DFT results

Task: estimate the transition-state theory on optB88-vdW//r2SCAN+rVV10 result for the reaction W-[C4H11Si]* + HfCl4 → W-HfCl3* + [C4H11Si]Cl at a full inhibitor layer of butylsilane (bound by SiH3(nBu) → SiC4H11* + ½ H2; 4.7 per nm²) on bare W(110) slab (1.48 nm² cell, gas at 10 Pa) (remark: not checked against measurements; from a constrained structure, not a true saddle; with estimated vibrations).
Answer: log10[k(250 °C)/s⁻¹] for the adsorbed precursor state reacting -17.8

Task: estimate the transition-state theory on rev-vdW-DF2//r2SCAN+rVV10 result for the reaction GaMe3 → GaMe2* + Me* (GaMe3 = trimethylgallium) at a full inhibitor layer of aniline (bound by aniline → C6H6N* + ½ H2; 4.5 per nm²) on bare TiN(100) slab (1.78 nm² cell, gas at 10 Pa) (remark: not checked against measurements; from a constrained structure, not a true saddle; with estimated vibrations).
Answer: log10[k(250 °C)/s⁻¹] for the adsorbed precursor state reacting -11.6

Q: What does transition-state theory on ωB97M-V//r2SCAN+rVV10 give for the reaction [CH3S]* + HfCl4 → Cl* + [CH3S]HfCl3 at a full inhibitor layer of methanethiol (bound by MeSH + OH* → CH3S* + H2O; 3.3 per nm²) on amorphous HfO2 with 6.7 OH per nm² (1.19 nm² cell, gas at 10 Pa) (remark: not checked against measurements; from a constrained structure, not a true saddle; one patch of a glass that a learned potential made; the constraint may raise the top; the products lie above the transition state; with estimated vibrations)?
A: The log10[k(250 °C)/s⁻¹] for the adsorbed precursor state reacting is 1.8.

Q: What does transition-state theory on optB88-vdW//r2SCAN+rVV10 give for the reaction [C4H11O3Si]* + HfCp(NMe2)3 → NMe2* + [C4H11O3Si]Hf(C5H5)(NMe2)2* (HfCp(NMe2)3 = (cyclopentadienyl)tris(dimethylamido)hafnium) at a full inhibitor layer of butyltrihydroxysilane (bound by Si(nBu)(OH)3 → SiC4H11O3* + ½ H2; 5.4 per nm²) on bare Cu(111) slab (1.48 nm² cell, gas at 10 Pa) (remark: not checked against measurements; a surface atom is drawn up, over an unknown barrier; an inhibitor lifts off the surface, over an unknown barrier; from a constrained structure, not a true saddle; the reference layer relaxed to a lower form; with estimated vibrations)?
A: The log10[k(250 °C)/s⁻¹] for the adsorbed precursor state reacting is -23.6.